First-principles data

r2SCAN predicts that Si at the Σ11 (332)[1-10] symmetric tilt grain boundary in fcc Cu (substituting for Cu 0.6 Å from the boundary plane, one solute atom per 1.20 nm²) (remark: this method missed its lab check) has a ΔE_seg (bulk Cu substitutional reference, negative = exothermic segregation) of -0.21 eV.
RPBE predicts that phosphorus at the coincidence-lattice interface between the (001) faces of Cu and TiN (solute coverage 1 atom per 0.83 nm², 13:9 coincidence cell, 33.7° rotation, TiN strained 1.5% and 1.5%) (remark: not checked against measurements; an idealized interface, with no sites tried inside the TiN) has an E_seg at the most favorable segregation site, relative to a substitutional site in bulk Cu (negative if bound) of -0.89 eV.